| Formula | Space group | Case | Method | Remark | Result |
|---|---|---|---|---|---|
| monoclinic platinum nickel silicide PtNiSi<sub>2</sub> | Pm, #6 | under +1.5% shear between [100] and [010] | DFT-PBEsol | - | electronic DOS in a window of about ±0.4 eV centered on the Fermi energy 0.234 states/eV per atom; total energy per atom referenced to zero strain 0.965 meV/atom; shear stress 1.609 GPa |
| Fe3Co6InAl2 | Immm | -3.6% biaxial strain in the (001) plane, other dimensions held | DFT-PBEsol | - | electronic DOS in a window of about ±0.4 eV centered on the Fermi energy 0.510 states/eV per atom; spin polarisation in the vicinity of the Fermi level -15.42 %; maximum spin magnetic moment on a single atom 2.669 Bohr magnetons; mean biaxial stress (tension positive) -21.41 GPa |
| pyrite-type palladium diselenide | - | biaxial ε<sub>∥</sub> = +1.5%, (010) plane | r2SCAN+rVV10 | - | electronic DOS in a window of about ±0.4 eV centered on the Fermi energy 0.567 states/eV per atom; total energy per atom referenced to zero strain 1.871 meV/atom; mean biaxial stress (tension positive) 1.128 GPa |
| orthorhombic W<sub>3</sub>TaSe<sub>4</sub>Te<sub>4</sub> | Pmm2, #25 | - | DFT (LDA) | - | electronic DOS in a window of about ±0.4 eV centered on the Fermi energy 0.266 states/eV per atom |
| tetragonal trimolybdenum phosphide (Mo<sub>3</sub>P) | I-42m, #121 | uniaxial [100] strain of -1.6% | DFT-PBEsol | - | electronic DOS in a window of about ±0.4 eV centered on the Fermi energy 0.682 states/eV per atom; total energy per atom referenced to zero strain 3.107 meV/atom; uniaxial stress (tension positive) -4.323 GPa |
| hexagonal LuFe<sub>6</sub>Ge<sub>3</sub>Si<sub>3</sub> | P-6m2, #187 | +2.4% [0001] uniaxial strain, lateral dimensions fixed | vdW-DF-C09 | - | electronic DOS in a window of about ±0.4 eV centered on the Fermi energy 0.801 states/eV per atom; spin polarisation in the vicinity of the Fermi level -39.64 %; maximum spin magnetic moment on a single atom 1.351 Bohr magnetons |
| trigonal Hf<sub>2</sub>S<sub>2</sub>TeSe | P3m1, #156 | biaxial ε<sub>∥</sub> = +2.4%, (0001) plane | PBE+D3(BJ) | - | electronic DOS in a window of about ±0.4 eV centered on the Fermi energy 0.127 states/eV per atom; total energy per atom referenced to zero strain 10.37 meV/atom; mean biaxial stress (tension positive) 2.957 GPa |
| orthorhombic hafnium zirconium tantalum nitride HfZr<sub>2</sub>Ta<sub>3</sub>N<sub>6</sub> | Pmm2, #25 | biaxial ε<sub>∥</sub> = -1%, (010) plane | DFT-PBE | - | electronic DOS in a window of about ±0.4 eV centered on the Fermi energy 0.367 states/eV per atom; total energy per atom referenced to zero strain 4.973 meV/atom; mean biaxial stress (tension positive) -7.083 GPa |
| trigonal TaSi<sub>5</sub>C<sub>6</sub> | P3m1, #156 | - | DFT-PBE | - | electronic DOS in a window of about ±0.4 eV centered on the Fermi energy 0.210 states/eV per atom |
| Mg2HgIn2Ga | Pm | on the lattice of Mg2HgIn2Pb | DFT (r2SCAN) | - | electronic DOS in a window of about ±0.4 eV centered on the Fermi energy 0.407 states/eV per atom |
| trigonal Ni<sub>2</sub>Cu intermetallic | P-3m1, #164 | - | DFT-PBEsol | - | electronic DOS in a window of about ±0.4 eV centered on the Fermi energy 1.205 states/eV per atom; spin polarisation in the vicinity of the Fermi level -49.15 %; maximum spin magnetic moment on a single atom 0.647 Bohr magnetons |
| monoclinic zirconium molybdenum nitride ZrMoN<sub>2</sub> | C2/m, #12 | - | DFT-PBEsol | doubtful: the average over energy may be far from the value at the Fermi level itself, and can even change the other way | electronic DOS in a window of about ±0.4 eV centered on the Fermi energy 0.397 states/eV per atom |
| hP12-tungsten diboride | P6<sub>3</sub>/mmc, #194 | - | SCAN | - | electronic DOS in a window of about ±0.4 eV centered on the Fermi energy 0.255 states/eV per atom |
| Ge3Bi2Te6 | R3m | - | DFT (LDA) | - | electronic DOS in a window of about ±0.4 eV centered on the Fermi energy 0.198 states/eV per atom |
| orthorhombic cobalt nickel silicide Co<sub>3</sub>NiSi<sub>8</sub> | Cmmm, #65 | under 16 GPa pressure | rSCAN | - | electronic DOS in a window of about ±0.4 eV centered on the Fermi energy 0.240 states/eV per atom |
| rhombohedral Sc<sub>2</sub>Ge<sub>3</sub>Se<sub>6</sub> | R3m, #160 | - | DFT-PBEsol | - | electronic DOS in a window of about ±0.4 eV centered on the Fermi energy 0.197 states/eV per atom |
| HfV4Si3 | I4/mcm | - | rev-vdW-DF2 | - | electronic DOS in a window of about ±0.4 eV centered on the Fermi energy 0.831 states/eV per atom |
| orthorhombic titanium niobium silicide TiNbSi<sub>4</sub> | Pmma, #51 | - | DFT (LDA) | - | electronic DOS in a window of about ±0.4 eV centered on the Fermi energy 0.369 states/eV per atom |
| hexagonal hafnium molybdenum nitride HfMoN<sub>2</sub> | P-6, #174 | - | DFT-PBE | - | electronic DOS in a window of about ±0.4 eV centered on the Fermi energy 0.207 states/eV per atom |
| orthorhombic W<sub>5</sub>GeSi<sub>2</sub> | Ima2, #46 | biaxial ε<sub>∥</sub> = -1.2%, (100) plane | DFT-PBEsol | doubtful: the average over energy may be far from the value at the Fermi level itself, and can even change the other way | electronic DOS in a window of about ±0.4 eV centered on the Fermi energy 0.581 states/eV per atom |
| orthorhombic Ni<sub>8</sub>Ge<sub>3</sub>Si | Imm2, #44 | - | DFT-PBEsol | - | electronic DOS in a window of about ±0.4 eV centered on the Fermi energy 0.531 states/eV per atom |
| orthorhombic tantalum tungsten oxide TaW<sub>3</sub>O<sub>8</sub> | Pmmm, #47 | biaxial ε<sub>∥</sub> = -0.75%, (100) plane | DFT-PBEsol | - | electronic DOS in a window of about ±0.4 eV centered on the Fermi energy 0.384 states/eV per atom; total energy per atom referenced to zero strain 2.632 meV/atom; mean biaxial stress (tension positive) -4.878 GPa |
| trigonal Cu<sub>2</sub>SSe | P3m1, #156 | -2.25% (0001) biaxial strain, out-of-plane dimension fixed | BLYP | - | electronic DOS in a window of about ±0.4 eV centered on the Fermi energy 0.374 states/eV per atom; total energy per atom referenced to zero strain 9.340 meV/atom; mean biaxial stress (tension positive) -3.416 GPa |
| MoFeB | Fmmm | - | DFT-PBE | - | electronic DOS in a window of about ±0.4 eV centered on the Fermi energy 0.716 states/eV per atom; maximum spin magnetic moment on a single atom 1.892 Bohr magnetons |